Simulation summary

Task: estimate the a fit to the RPA's screening (on r2SCAN's bands) result for KI [P6$_3$/mmc, hexagonal].
Answer: screening wave vector 1.14 Å⁻¹

Task: estimate the a fit to the RPA's screening (on r2SCAN's bands) result for LiAlS$_2$ [P1, triclinic].
Answer: screening wave vector 1.22 Å⁻¹

Q: What does a fit to the RPA's screening (on r2SCAN's bands) give for Li$_2$SiO$_3$ [C222$_1$, orthorhombic]?
A: The screening wave vector is 1.42 Å⁻¹.

Q: What does a fit to the RPA's screening (on r2SCAN's bands) give for TlBiCl$_6$ [C2/m, monoclinic]?
A: The screening wave vector is 1.18 Å⁻¹.

Q: What does a fit to the RPA's screening (on r2SCAN's bands) give for orthorhombic AgInS$_2$?
A: The screening wave vector is 1.22 Å⁻¹.